{"formula": "Ta₂Tl₄S₁₁", "sg": "P-1, triclinic", "case": "geometry optimized at the r²SCAN+rVV10 level", "xc": "HSE06 with spin-orbit coupling", "computed minimum vertical gap between the valence and conduction bands [eV]": 2.14}
{"formula": "AlB2-type uranium diboride", "xc": "revTPSS", "net magnetization [μ_B/atom]": 0.00}